DFT results

* Mn at the Σ3 (111)[1-10] symmetric tilt grain boundary (coherent twin) in fcc Cu, substituting for Cu, 6.02 solute atoms per nm²: LDA + Landauer transport (remark: the same calculation in r2SCAN missed its lab check on pure metals' clean boundaries; the solute hardly binds there; the solute's site lies off the boundary plane; what a magnetic solute adds depends strongly on the functional; may not be converged) specific resistance of the spin-up channel 0.272 fΩ m², AR_↓ 1.20 fΩ m²
* Mn substituting for Ni at the Σ3 (112)[1-10] symmetric tilt grain boundary in CsCl-type NiAl, 2.49 solute atoms per nm²: LDA + Landauer transport (remark: the same calculation in r2SCAN missed its lab check on pure metals' clean boundaries; what a magnetic solute adds depends strongly on the functional; may not be converged) specific resistance of the spin-up channel 0.682 fΩ m², AR_↓ 1.52 fΩ m²
* bcc Mo Σ3 (112)[1-10] coherent twin boundary with Mn at the boundary, substituting for Mo, 8.22 solute atoms per nm²: r2SCAN + Landauer transport (remark: this method missed its lab check on pure metals' clean boundaries; the solute changed the boundary's structure; the functionals differ widely on the added resistance; what a magnetic solute adds depends strongly on the functional; may not be converged) specific resistance of the spin-up channel 1.73 fΩ m², AR_↓ 2.08 fΩ m²
* substitutional Mn on the Ru site at the Σ5(310)[001] symmetric tilt grain boundary of CsCl-type RuAl, 3.55 solute atoms per nm²: r2SCAN + Landauer transport (remark: this method missed its lab check on pure metals' clean boundaries; what a magnetic solute adds depends strongly on the functional; may not be converged) specific resistance of the spin-up channel 4.72 fΩ m², AR_↓ 4.61 fΩ m²